Calculated properties

Q: What does r²SCAN+rVV10 give for ClGaLa2O2 [Cmcm, orthorhombic]?
A: The ⟨γ⟩_Wulff is 0.70 J/m^2, the area fraction of the dominant facet family in the Wulff shape is 44 %, the flatness of the crystal's equilibrium form is 2.18, the elongation of the Wulff shape is 1.13, the ECS sphericity is 0.83 and the E_f of a 5 nm nanoparticle is -2.804 eV per atom.

Q: What does r²SCAN+U give for ordered W0.5Mo0.5O3 [P21/c, monoclinic] (remark: with most of the surface rearranged)?
A: The ⟨γ⟩_Wulff is 0.57 J/m^2, the area fraction of the dominant facet family in the Wulff shape is 45 %, the flatness of the crystal's equilibrium form is 1.44, the elongation of the Wulff shape is 1.38 and the E_f of a 5 nm nanoparticle is -1.946 eV per atom.

Task: estimate the r²SCAN+rVV10 result for O21Y10 [C2/m, monoclinic].
Answer: ⟨γ⟩_Wulff 0.92 J/m^2, area fraction of the dominant facet family in the Wulff shape 48 %, flatness of the crystal's equilibrium form 2.04, elongation of the Wulff shape 1.09, ECS sphericity 0.77 and E_f of a 5 nm nanoparticle -3.039 eV per atom

Task: estimate the DFT (r2SCAN) result for S7Sc37Si30 [Cmm2, orthorhombic].
Answer: ⟨γ⟩_Wulff 0.70 J/m^2, area fraction of the dominant facet family in the Wulff shape 58 %, flatness of the crystal's equilibrium form 2.87, elongation of the Wulff shape 1.09, ECS sphericity 0.73 and E_f of a 5 nm nanoparticle -0.929 eV per atom

Q: What does r²SCAN+rVV10 give for CsHf4S24Sc10 [P2/m, monoclinic]?
A: The ⟨γ⟩_Wulff is 0.25 J/m^2, the area fraction of the dominant facet family in the Wulff shape is 73 %, the flatness of the crystal's equilibrium form is 5.01, the elongation of the Wulff shape is 1.03, the ECS sphericity is 0.59 and the E_f of a 5 nm nanoparticle is -1.929 eV per atom.

Q: What does r²SCAN+rVV10 give for Sc4Sr3Zn10 [P-6m2, hexagonal]?
A: The ⟨γ⟩_Wulff is 0.76 J/m^2, the area fraction of the dominant facet family in the Wulff shape is 58 %, the flatness of the crystal's equilibrium form is 2.79, the elongation of the Wulff shape is 1, the ECS sphericity is 0.77 and the E_f of a 5 nm nanoparticle is -0.173 eV per atom.

Q: What does r²SCAN+rVV10 give for CsGe4Hf4Te4 [Cmmm, orthorhombic]?
A: The ⟨γ⟩_Wulff is 0.59 J/m^2, the area fraction of the dominant facet family in the Wulff shape is 54 %, the flatness of the crystal's equilibrium form is 3, the elongation of the Wulff shape is 1.02, the ECS sphericity is 0.76 and the E_f of a 5 nm nanoparticle is -0.694 eV per atom.

Q: What does r²SCAN+rVV10 give for KSi3P2 [C2/m]?
A: The ⟨γ⟩_Wulff is 0.67 J/m^2, the area fraction of the dominant facet family in the Wulff shape is 50 %, the flatness of the crystal's equilibrium form is 2.08, the elongation of the Wulff shape is 1.16, the ECS sphericity is 0.81 and the E_f of a 5 nm nanoparticle is -0.207 eV per atom.